Computed values

crystal & space group & theory & theoretical lowest direct bandgap [eV] \\
\hline
rhombohedral GaAl4N2P3 & R3m, rhombohedral & HSE06 & 0.469 \\